First-principles data

formula	case	method	remark	bond length O-O [Å]	shortest bond length O-In (to the surface) [Å]	longest bond length O-In (to the surface) [Å]	height above the adsorbate-free surface's top heavy atom [Å]
surface-hydroxylated bixbyite-structured In<sub>2</sub>O<sub>3</sub>(111) bearing 3.4 bridge-bonded OH per nm²	O atom (in HO2; bonded to O, and to 2 In of the surface) of the adsorbed product of the step OH* + H2O2 → OOH* + H2O, coverage 0.56 × 10¹⁴ cm⁻²	r²SCAN+rVV10	the product may have lower forms	1.47	2.29	2.40	0.0